Crystal	Space group	Method	Remark	net magnetization [Bohr magnetons per atom]
CrNiSe2	#162	PBEsol+SOC	not the ground state	0.7